1. ZnMgPI (P3m1), at 8 gigapascals: PBEsol hole mass (harmonic mean over directions) 0.580 m_e
2. ordered AlP0.25As0.75 (Pmm2), in the unit cell of Ga4PAs3: TPSS (remark: doubtful) hole mass (harmonic mean over directions) 0.311 m_e
3. ZnCd2SeTe2 (P3m1), (0001) plane strained biaxially by +1.5%: r²SCAN energy relative to the unstrained cell 3.290 meV/atom, mean in-plane stress, positive in tension 1.228 GPa
4. FeHgBa2S4 (P4/mmm), ε_biax = +1% in the (110) plane, all other strains zero: PBE density of states at the Fermi level 0.324 states/eV per atom, spin polarisation near the Fermi level -79.74 %, largest spin moment on one atom 2.998 μB
5. ScInN2 (P4/mmm): PET-OMAD-S (machine-learned potential) volume 11.9 Å³ per atom
6. MoTiN2O2 (C2/m): PBEsol electron effective mass 0.87 electron masses
7. PbGeSi4N8 (R3m): PET-MAD-S 1.6 (machine-learned potential) volume 9.6 Å³ per atom
8. Heusler InNi2Mg, (001) plane strained biaxially by +0.75%: AM05 density of states at the Fermi level 0.572 states/eV per atom, mean Fermi velocity 6.063 10⁵ m/s, energy relative to the unstrained cell 0.356 meV/atom, mean in-plane stress, positive in tension 0.606 GPa
9. SnMgSe2 (P4mm): LDA (remark: doubtful: the gap is so narrow that the bands may be crossed or inverted) calculated band gap 0.12 eV
10. SnWO5 (Pmn21), +1.5% uniaxial strain along [100]: PBEsol calculated smallest direct gap 0.984 eV
11. NbHfCN (R3m): PBEsol volume 11.3 Å³ per atom
12. Mo2Co (Fmmm): PBEsol (remark: without LO-TO splitting) highest zone-center phonon 265 cm⁻¹